compound & space group & theory & remark & K/μ & longitudinal elastic wave velocity (vl) [km s⁻¹] & transverse sound velocity [km s⁻¹] & average speed of sound [km s⁻¹] & Debye temperature [K] & theoretical minimum κL [W m⁻¹ K⁻¹] \\
\hline
Sn4Mg7Sr3 & C2/m, no. 12 & r2SCAN & metallic, and in good metals electrons carry most of the heat & 1.37 & 4.48 & 2.73 & 3.01 & 297 & 0.61 \\
GaRhHf4 & I422, no. 97 & r2SCAN & metallic, and in good metals electrons carry most of the heat & 2.82 & 4.00 & 1.96 & 2.21 & 245 & 0.61 \\
TiInCuS4 & Imma, no. 74 & r2SCAN & - & 2.36 & 5.56 & 2.89 & 3.24 & 359 & 0.87 \\
Ni2MoSi2 & P4/mbm, no. 127 & r2SCAN & metallic, and in good metals electrons carry most of the heat & 1.91 & 7.23 & 4.02 & 4.47 & 584 & 1.6 \\
HfLi2S3 & C2/m, no. 12 & r2SCAN & - & 1.46 & 4.69 & 2.81 & 3.11 & 355 & 0.84 \\
Al2RuCo & P4/mmm, no. 123 & r2SCAN & metallic, and in good metals electrons carry most of the heat & 1.40 & 6.96 & 4.21 & 4.65 & 597 & 1.6 \\
Au3Mg4Ge & P4/mmm, no. 123 & r2SCAN & metallic, and in good metals electrons carry most of the heat & 3.25 & 3.60 & 1.68 & 1.89 & 215 & 0.57 \\
Rh6CrSc & P4/mmm, no. 123 & r2SCAN & metallic, and in good metals electrons carry most of the heat & 1.88 & 5.97 & 3.33 & 3.71 & 456 & 1.2 \\
ZnIrRuNb & F-43m, no. 216 & r2SCAN & metallic, and in good metals electrons carry most of the heat & 2.22 & 5.64 & 2.99 & 3.34 & 406 & 1.1 \\
Dy5S7 & C2/m, no. 12 & r2SCAN & metallic, and in good metals electrons carry most of the heat & 2.00 & 4.73 & 2.59 & 2.89 & 304 & 0.69 \\
NiLa3C4 & C2/m, no. 12 & r2SCAN & metallic, and in good metals electrons carry most of the heat & 3.24 & 4.52 & 2.11 & 2.38 & 274 & 0.73 \\
In2Ca2O5 & Pnma, no. 62 & r2SCAN & - & 2.34 & 5.80 & 3.03 & 3.39 & 417 & 1.1 \\